{"compound": "Ga3AlAs4", "space_group": "P3m1", "experimental value": "Ga0.75Al0.25As (alloy, F-43m): band gap 1.81 eV (film, 300 K, direct, reflectivity)", "method": "PBE+D3", "computed direct band gap [eV]": 0.611}
{"compound": "cesium silver gallium bromide (Cs₂AgGaBr₆)", "space_group": "Fm3̄m, #225", "system": "cell parameters taken from Cs₂AgInBr₆", "method": "HSEsol", "computed direct band gap [eV]": 1.123}
{"compound": "AgLaSeTe", "space_group": "R3m, #160", "method": "DFT (LDA)", "remark": "doubtful: the cell's symmetry or starting geometry may have kept it from a lower structure", "computed direct band gap [eV]": 1.509}
{"compound": "ordered Cd₀.₅Hg₀.₅S", "space_group": "R3m, #160", "system": "uniaxial ε_[112̄0] = +1%, ε⊥ = 0", "method": "HSE06@PBE", "computed direct band gap [eV]": 0.941}